* gaseous Al2(OtBu)6 in the saturated vapor over solid Al2(OtBu)6, molecular crystal, space group P-1, 1 formula unit per primitive cell, hypothetical packing copied from the In analogue, an ordered model of a disordered crystal: r²SCAN-D4//rev-vdW-DF2 (remark: the same calculation in rev-vdW-DF2 missed its lab check on differences between like compounds; melting and decomposition are ignored; this method overstates metal-organics' vapor pressures, on average over tenfold) molar fraction at a saturation vapour pressure of 1 Torr 1
* surface-fluorinated monoclinic ZrO₂(1̄11) (F coverage: 18.0 atoms/nm²), top Zr atom (originally bonded to already come out onto the surface, 6.4 Å from its site, and has 6 F) carrying 1 H (the surface has 1 F fewer), on a reconstructed surface, cell area 1.33 nm²: r²SCAN+rVV10 (remark: includes a rearrangement of the surface; the surface has many rebuilt forms, and lower ones may exist; the surface is metastable, as it has a lower form) Bader charge of the Zr atom 2.74 e, outward relaxation of the Zr atom -2.73 Å, length of the shortest bond between Zr and a surface atom 2.02 Å, residual coordination number of the Zr atom to the surface 6
* anatase-type TiO₂ doped with 1 Ti-site Sb and 1 O-site N per 8 formula units, stress-free Cm structure, most stable atomic arrangement found: r²SCAN+rVV10 (remark: not checked against measurements) normalized projection of the VBM onto N atoms 0.45, normalized projection of the VBM onto O atoms 0.43, normalized projection of the VBM onto Ti atoms 0.11, Ti character of the CBM 0.98
* polar orthorhombic (Pca21) ZrO2 with Mo on 12.5% of the cation sites and compensating vacancies on 6.25% of the cation sites, stress-free, one quasi-random Zr26Mo4O64 cell, single domain, axis 1 the long one and 3 along the polarization as counted from fluorite: r²SCAN+rVV10 (remark: not checked against measurements; functionals disagree widely) piezoelectric tensor component e33 -1.65 C/m2
* non-crystalline InGaZnO₄ formed by cooling at 270 kelvin per picosecond, In atom (bonded to 5 O; 3.18 Å from the defect) at an O vacancy holding two H (charge 0; as two H on metals; the missing O was bonded to 2 In and 1 Ga; nearest metals Ga at 1.8 Å, In at 2.3 Å, Zn at 2.8 Å, In at 2.9 Å and Zn at 3.5 Å): r²SCAN (remark: such values missed their lab check, which had only other elements; a learned potential made the glass; includes a lasting rearrangement of the glass) ¹¹⁵In NQCC (C_Q) 163 MHz, asymmetry parameter of the nuclear quadrupole interaction 0.71
* a-SiO₂ (4.1 OH/nm²), reaction O-[C8H11O2Si]* + HfCl4 → O-HfCl3* + [C8H11O2Si]Cl at a full inhibitor layer of trimethoxy(phenyl)silane (bound by SiPh(OMe)3 + H* → SiC8H11O2* + CH4O; 2.1 per nm²), less one molecule per cell,, 1.45 nm² supercell, gas pressure 10 Pa: transition-state theory on rev-vdW-DF2//r²SCAN+rVV10 (remark: not checked against measurements; one patch of a glass that a learned potential made; the reference layer relaxed to a lower form; the slab has a lower form; with estimated vibrations) log k (base 10, k in s⁻¹) for the surface reaction from the adsorbed state at 250 °C -8.5
* single Si vacancy in the near-interface region of SiO₂ on (110)-oriented Si, d = 1.0 Å into Si from interface 1, site coordinated by 1 O and 3 Si atoms: HISS (remark: one site in one model; one charge is only metastable; includes a wider rearrangement of the stack; the same calculation in HSE06 missed its lab check) -1/-2 trap level above the silicon valence band edge 1.94 eV
* gaseous MoCl4⁻, anion of: molybdenum tetrachloride: ωB97M-V//ωB97X-D3(BJ) ground-state spin multiplicity (2S + 1) 4
* amorphous In2O3, In atom (with a share of the trapped electrons; neighbours O at 2.12, 2.12, 2.14 and 2.20 Å; nearest metal In at 3.04 Å; 2.75 Å from the defect) at interstitial H (charge -1; as a hydroxyl; nearest metals In at 2.6 Å, In at 2.7 Å, In at 2.8 Å, In at 2.9 Å and In at 2.9 Å): r²SCAN (remark: not checked against measurements; a learned potential made the glass; it may ionize in a larger cell; metals trap two of the electrons, and in HSE06 such forms are almost never as stable as charge +1; includes a lasting rearrangement of the glass; without the cell's charged background, about 0.2 eV higher per unit of positive charge; with the core hole its sign may differ) In 1s BE shift (initial state only) vs. mean In BE of the defect-free film 0.21 eV, initial-state chemical shift of the In 1s XPS binding energy from the same atom's defect-free value 0.06 eV
* wurtzite AlN(0001) thin-film capacitor with its top and bottom Mo(111) electrodes shorted together, 8 cation planes thick, bcc Mo strained to fit the film, abrupt single-domain model, at the interface that the polarization points toward: r²SCAN+rVV10 (remark: not checked against measurements; an electrode reconstructed; the film reconstructed here) surface density of contacts between the film's N and the electrode's Mo 4.0 per nm², minimum d(N–Mo) across the interface (film N, electrode Mo) 2.44 Å, average length of interfacial contacts between N atoms of the film and Mo atoms of the electrode 2.46 Å, surface density of contacts between the film's Al and the electrode's Mo 24.0 per nm², minimum d(Al–Mo) across the interface (film Al, electrode Mo) 2.59 Å, average length of interfacial contacts between Al atoms of the film and Mo atoms of the electrode 2.81 Å
* Si-terminated NiSi₂(111) with one Si atom in the surface plane replaced by Br, relaxed Br position: off-site: r²SCAN+rVV10 on rescaled rev-vdW-DF2 geometries (remark: the same calculation in rev-vdW-DF2 missed its lab check on pure metals; metastable, as the impurity lies lower away from the site) ΔE for host + HBr(g) → host with Br replacing one Si + ½ H₂(g) + Si(s) -0.02 eV, segregation energy relative to the equivalent site 4.6 Å below the surface (negative if this site is favored) -3.95 eV
* amorphous oxide of In and Zn in the atomic ratio 1:5, Zn atom (bonded to 4 O; 2.85 Å from the defect) at interstitial H (charge -1; as H on metal; nearest metals Zn at 1.6 Å, Zn at 1.7 Å, Zn at 2.7 Å, Zn at 2.7 Å and Zn at 2.8 Å): r²SCAN (remark: such values missed their lab check; a learned potential made the glass; usually not the lowest form at this charge) C_Q (e²qQ/h) of ⁶⁷Zn 15.9 MHz, asymmetry parameter of the nuclear quadrupole interaction 0.77
* the reaction CHNH* → CNH* + H* on Mo(110): harmonic transition-state theory on RPBE//rev-vdW-DF2 log10(k_1/s⁻¹), forward step, T = 200 °C 2.8, log10(k_1/s⁻¹), forward step, T = 300 °C 4.7, log10(k_1/s⁻¹), forward step, T = 400 °C 6.0, log10 k_b (s⁻¹ per site, unit coverages) at 300 °C 3.6
* gas-phase dissociation Rh(OMe)3⁺ → Rh(OMe)2⁺ (rearranged) + OCH3: ωB97M-V//ωB97X-D3(BJ) (remark: not checked against measurements) ΔE_diss(0 K) 0.83 eV
* the gas-phase ion-pair formation e⁻ + AlH2(NCO) → AlH(NCO)⁺ + H⁻ + e⁻: ωB97M-V//ωB97X-D3(BJ) (remark: not checked against measurements) 0 K thermochemical limit for the reaction 10.04 eV
* hexagonal Ru [P6₃/mmc], suspended 1.22 nm diameter [0001]-oriented nanowire, 37-atom repeat unit, competing spin configuration, largest atomic moment 0.55 μB, sum of moments 0.23 μB: PBEsol on rescaled r²SCAN geometries (remark: functionals differ widely on its moments) total energy per 37-atom cell referenced to the spin configuration whose moments reach 0.55 μB and add up to 0.39 μB 0.00 eV
* γ-ZrH [P4₂/mmc]: rev-vdW-DF2 (remark: not checked against measurements) Gibbs free energy of formation at 200 °C from solid Zr and H₂ gas at 1 bar (harmonic approximation) -0.252 eV/atom, Gibbs free energy of formation at 300 °C from solid Zr and H₂ gas at 1 bar (harmonic approximation) -0.215 eV/atom, Gibbs free energy of formation at 400 °C from solid Zr and H₂ gas at 1 bar (harmonic approximation) -0.177 eV/atom
* diamond-cubic Ge [Fd3̄m], substitutional H, -3 charge state, H relaxes to an interstitial-like position next to the vacated site, phonon scattering by free carriers not included: HSE06 (partly with r²SCAN force constants) + T-matrix and Boltzmann transport (remark: the same calculation in r2SCAN missed its lab check on dopants that give free carriers; rough, as its electronic state depends on the k-points; rough, as an atom is too loosely held to be harmonic) critical defect concentration for a 10% drop in κ_L at 300 K 3.8e+18 per cm³, critical defect concentration for a 50% drop in κ_L at 300 K 5.5e+19 per cm³
* silicon (100)-(2×1) surface with one OH group and one hydrogen atom per dimer and the groups lined up on one side of the row, band of the scissor of CH2 bonded to C and N (mixed with the antisymmetric deformation of CH3 bonded to C; antisymmetric deformation of CH3 bonded to N; 2 modes per cell) at the reacting site after the step O-H* + Hf(NEtMe)4 → O-Hf(NEtMe)3* + HNEtMe, cell covering 1.2 square nanometres: PBEsol (remark: the product may have lower forms) intensity-weighted band centre (harmonic) 1428 cm-1
* alpha-LiBi: LAK (remark: not checked against measurements) total Fermi surface area, summed over both spins 30.5 Å⁻², average Fermi velocity 15.9 ×10⁵ m/s, g(E_F), electronic density of states per atom at the Fermi level 0.303 states/(eV atom)
* NbC [Fm-3m], cleavage on the (110) plane, with a stepped cut in a cell of 4.48 × 6.34 Å: RPBE on rescaled r²SCAN geometries (remark: not checked against measurements; may be of another magnetic state; may depend on the slab's thickness) relaxed work of separation W_sep for the lowest-energy structure found with r2SCAN (both surfaces combined) 3.89 J/m^2
* pair of neutral Sc and Tl atoms in vacuum, lowest-energy electronic solution found, vs. two non-interacting atoms: scalar-relativistic PBE0 (remark: not checked against measurements; lacks spin-orbit coupling, which matters here) interaction potential at an internuclear distance of 1.6 Å 18.18 eV, interaction potential at an internuclear distance of 1.8 Å 8.435 eV, interaction potential at an internuclear distance of 2 Å 3.631 eV, interaction potential at an internuclear distance of 2.2 Å 1.087 eV, interaction potential at an internuclear distance of 2.4 Å -0.234 eV, interaction potential at an internuclear distance of 2.6 Å -0.827 eV
* bare TiN(100), reaction MoF6 → MoF5* + F* at a full inhibitor layer of acetic acid (bound by AcOH → C2H3O2* + ½ H2; 5.6 per nm²), 1.78 nm² cell, gas at 10 Pa: transition-state theory on optB88-vdW//r²SCAN+rVV10 (remark: not checked against measurements; each molecule is taken to wait as the bound ion; from a constrained structure, not a true saddle; its electronic state is in doubt; the adsorbed precursor is ionized, so this holds only at about one per cell; the inhibitors move aside, over an unknown barrier; the top may be a constrained point on the way into the layer; with estimated vibrations) Arrhenius parameter E_a for the rate constant from the adsorbed state at 400 °C 1.51 eV, log k (base 10, k in s⁻¹) for the surface reaction from the adsorbed state at 400 °C 0.5, log10 of the forward rate per site in s⁻¹ at 400 °C, ignoring the reverse reaction -0.1
* monoclinic HfO₂, Zr–C complex (Zr_Hf–C_O), charge +3, at a 3-fold site of O, C1 symmetry, local vibrational mode: the highest of 2: r²SCAN (remark: its lab check passed, but had no case like this) ¹²C→¹³C isotope shift of the harmonic frequency for the defect's C atom -24.2 cm-1, ¹⁶O → ¹⁸O isotope shift of the harmonic frequency for an O atom 1.39 Å from the defect C atom -16.9 cm-1